| Compound | Space group | Case | Method | Remark | Calculated energy gap [eV] |
|---|---|---|---|---|---|
| PbGe₄Se₂Te₃ | I4mm, no. 107 | - | DFT (PBE) | doubtful: the gap is so narrow that the bands may be crossed or inverted | 0.04 |
| Zr₈CN₃ | C222, no. 21 | at 4 GPa | DFT (PBEsol) | - | 0.00 |